cubic HoNiSb (space group F-43m), at the r2SCAN geometry by G0W0 from PBE (remark: 4f levels left out) -> theoretical smallest direct gap 1.34 eV